* zirconium tantalum silicide (Zr2TaSi6) (space group C222): PET-OMat-S (machine-learned potential) bulk modulus 137 GPa
* Hf-Co compound Hf5Co (space group P4/mmm): BEEF-vdW bulk modulus 119 GPa
* Cu2MgSiO4 (space group C2/m): PBEsol bulk modulus 154 GPa
* barium iron lead selenide (Ba3Fe2PbSe9) (space group P-3m1): PBEsol bulk modulus 41 GPa
* indium gallium antimonide (In4Ga3Sb7) (space group R3m): PET-OMAD-S (machine-learned potential) bulk modulus 44 GPa
* Hf-Ti-Ru compound HfTi2Ru3 (space group P4/mmm): HSE06 bulk modulus 231 GPa
* strontium calcium copper silicide (SrCaCu2Si2) (space group P4mm): PET-OMat-S (machine-learned potential) bulk modulus 50 GPa
* Hf-Ti-Ag compound Hf2TiAg (space group P4/mmm): PBEsol bulk modulus 121 GPa
* MgZnIn4O8 (space group R3m): PBEsol bulk modulus 149 GPa
* FrAgCuPo2 (space group I-4m2): PET-MAD-S 1.6 (machine-learned potential) (remark: doubtful: it relaxed to a cell whose proportions differ from the given one's by over 8%) bulk modulus 28 GPa
* Na-Mg-La compound NaMgLa2 (space group Pmm2): PET-OMat-S (machine-learned potential) bulk modulus 20 GPa
* Ca-Ti-Au compound CaTi2Au3 (space group P4/mmm): SevenNet-0 (machine-learned potential) bulk modulus 90 GPa